Calculated properties

HISS run on PdWNb6 [No. 139] finished: elastic stiffness constant C33 = 289.2 GPa, elastic stiffness constant C44 = 72.91 GPa, ν (Hill average) = 0.347, longitudinal acoustic velocity (polycrystalline average) = 5.505 km/s, vt (polycrystal) = 2.664 km/s, θD from elastic constants = 345.7 K